Calculated properties

We ran r2SCAN on an O atom (bonded to 1 In, 1 Ga and 1 Zn; 3.17 Å from the defect) at interstitial H (charge -1; as H on metal; nearest metals Zn at 1.8 Å, In at 1.9 Å, In at 2.8 Å, Zn at 3.1 Å and Ga at 3.3 Å) in a-In–Ga–Zn–O with cation ratio In:Ga:Zn = 3:1:2 (remark: such values missed their lab check; a learned potential made the glass; usually not the lowest form at this charge; the sign means little, as η is near 1) and found that its quadrupole coupling C_Q of ¹⁷O is -4.78 MHz and its field-gradient asymmetry η is 0.99.
We ran HSE06 on r²SCAN geometries on an O atom (bonded to 1 Ga and 2 Zn; 2.86 Å from the defect) at an O vacancy holding one H (charge +1; as H on metal; the missing O was bonded to 4 Zn; nearest metals Zn at 1.8 Å, Zn at 2.0 Å, Zn at 2.5 Å, Zn at 3.0 Å and Ga at 3.0 Å) in gallium zinc oxide (amorphous, 1 Ga per 2 Zn) (remark: such values missed their lab check; a learned potential made the glass) and found that its quadrupole coupling C_Q of ¹⁷O is 5.47 MHz.
When an O atom (bonded to 1 In, 2 Ga and 1 Zn; 3.17 Å from the defect) at interstitial H (charge -1; as H on metal; nearest metals Zn at 1.7 Å, Ga at 1.8 Å, Ga at 3.0 Å, Zn at 3.3 Å and Ga at 3.3 Å) in amorphous InGaZnO4 (cooled at 3 K/ps) is calculated with HSE06 on r²SCAN geometries (remark: such values missed their lab check; a learned potential made the glass; usually not the lowest form at this charge; includes a lasting rearrangement of the glass), the quadrupole coupling C_Q of ¹⁷O is -2.93 MHz.
We ran r2SCAN on an O atom (bonded to 1 Ga and 2 Zn; 3.85 Å from the defect) at interstitial H (charge -1; as a hydroxyl; nearest metals Zn at 2.5 Å, Zn at 2.5 Å, Zn at 2.6 Å, Zn at 2.8 Å and Zn at 3.0 Å) in a-In–Ga–Zn–O with cation ratio In:Ga:Zn = 1:3:6 (remark: such values missed their lab check; a learned potential made the glass; it may ionize in a larger cell; metals trap two of the electrons, and in HSE06 such forms are almost never as stable as charge +1; the sign means little, as η is near 1) and found that its quadrupole coupling C_Q of ¹⁷O is 3.22 MHz and its field-gradient asymmetry η is 0.99.
When an O atom (bonded to 3 In and 1 Zn at 2.00 to 2.35 Å) in amorphous In-Zn oxide (In:Zn = 1:1) (defect-free, quenched sample 2) is calculated with r²SCAN with semicore states (remark: such values missed their lab check; a learned potential made the glass), the quadrupole coupling C_Q of ¹⁷O is 1.93 MHz.
We ran HSE06 on r²SCAN geometries on an O atom (bonded to 3 Ga and 1 Zn; to 2 Ga and 1 Zn without the defect; 3.24 Å from the defect) at interstitial H (charge -1; as a hydroxyl; nearest metals Ga at 2.4 Å, Zn at 2.6 Å, Ga at 2.6 Å, Ga at 2.6 Å and In at 2.9 Å) in a-In–Ga–Zn–O with cation ratio In:Ga:Zn = 2:1:1 (remark: such values missed their lab check; a learned potential made the glass; the structure isn't a minimum in HSE06; metals trap two of the electrons, and in HSE06 such forms are almost never as stable as charge +1; includes a lasting rearrangement of the glass) and found that its quadrupole coupling C_Q of ¹⁷O is 4.79 MHz.
We ran r2SCAN on an O atom (neighbours Zn at 1.93 Å (which has 3 O), In at 2.07 Å (4 O), In at 2.10 Å (6 O); 2.83 Å from the defect) at an O vacancy holding one H (charge -1; as H on metal; the missing O was bonded to 3 In and 1 Zn; nearest metals In at 1.9 Å, Zn at 2.3 Å, In at 2.3 Å, In at 2.5 Å and In at 3.7 Å) in a-In–Ga–Zn–O with cation ratio In:Ga:Zn = 5:1:3 (remark: such values missed their lab check; a learned potential made the glass; it may ionize in a larger cell; metals trap two of the electrons, and in HSE06 such forms are almost never as stable as charge +1; the sign means little, as η is near 1) and found that its quadrupole coupling C_Q of ¹⁷O is -3.64 MHz and its field-gradient asymmetry η is 0.91.
We ran HSE06 on r²SCAN geometries on an O atom (bonded to 4 Zn; 2.68 Å from the defect) at interstitial H (charge -1; as H on metal; nearest metals Zn at 1.6 Å, Zn at 1.8 Å, Zn at 1.9 Å, Zn at 3.3 Å and Zn at 3.4 Å) in gallium zinc oxide (amorphous, 1 Ga per 5 Zn) (remark: such values missed their lab check; a learned potential made the glass; usually not the lowest form at this charge) and found that its quadrupole coupling C_Q of ¹⁷O is 1.81 MHz.